Calculated properties

ordered SrAuP0.5As0.5 (#187) by MACE-MPA-0 (machine-learned potential) → atomic volume 24.4 Å3/atom
Al4Ag5 (#2) by EAM (force field) → atomic volume 16.9 Å3/atom
ZnFe2Hf2 (#71) by vdW-DF-cx → formation energy per atom -0.28 eV atom⁻¹
ordered Sn2.5Si1.5Pb (#44), -0.5% biaxial strain in the (001) plane by PBEsol → atomic volume 30.7 Å3/atom
ordered CaNbSn0.5Ge0.5 (#63) by r²SCAN → lattice parameter a 5.834 angstrom, lattice parameter b 16.61 angstrom, unit-cell parameter c 5.828 angstrom, density 5.379 g/cc, mean NN distance 2.902 angstrom, minimum first-shell distance around Sn 2.928 angstrom
Cs2KAsF6 (Fm-3m) by PET-MAD-S 1.6 (machine-learned potential) → atomic volume 19.6 Å3/atom
Co3MnY2 (#166) by N12 → net magnetization 0.46 Bohr magnetons per atom
PbSrCu2Lu2Te6 (#38) by PBEsol → formation energy per atom -0.90 eV atom⁻¹
ordered Hg0.25Zn0.75Se0.125S0.125Te0.75 (#8) by r²SCAN → electron effective mass m* 0.08 m0
Ti2Cu3 (I4/mmm), +0.5% biaxial strain in the (001) plane by PBEsol → mean density of states in a window of roughly ±0.2 eV centred on EF 0.955 states/eV per atom, electron spin polarization in an energy window around EF -1.24 %, highest spin moment of any atom 0.236 μB, energy difference ΔE with respect to the unstrained lattice 0.334 meV per atom, mean in-plane stress σ∥ (positive = tensile) 0.700 GPa
carbon dioxide phase I by r²SCAN+rVV10 → B0 14 GPa [lab value: bulk modulus = 6.1 GPa (I)]
Al6Se5S (#156) by HSE06+BSE → binding energy of the lowest zero-momentum exciton 0.394 eV, first bright exciton energy EX 2.766 eV, BSE refractive index at 589 nm 2.835